Crystal & System & Theory & Seebeck coefficient at 900 K (doping 1e+18 per cm³) [μV/K] & Seebeck coefficient at 900 K (doping 1e+19 per cm³) [μV/K] & Seebeck coefficient at 900 K (doping 1e+20 per cm³) [μV/K] & Seebeck coefficient at 900 K (doping 1e+21 per cm³) [μV/K] \\
\hline
wolframite indium orthotantalate & electrons as charge carriers & r2SCAN with spin–orbit coupling & -759 & -561 & -365 & -188 \\